reaction Ru(chd)(CO)3* → Ru(chd)(CO)2* + CO* on Ru(0001) precovered with 7.5 NH per nm², 1.59 nm² cell, chd: 1,3-cyclohexadiene
functional: RPBE//rev-vdW-DF2
remark: the reactant is unbound in this method, so this means little; the top lies below the separated reactants or products
energy barrier for the surface reaction from the adsorbed initial state: -0.03 eV

reaction Mo(N(CH3)2)4* → Mo(N(CH3)2)3* + N(CH3)2* on Mo(110)
functional: r²SCAN+rVV10//rev-vdW-DF2
remark: the same calculation in rev-vdW-DF2 missed its lab check
energy barrier for the surface reaction from the adsorbed initial state: 0.05 eV
transition-state energy referenced to the vapour-phase reactant: -4.35 eV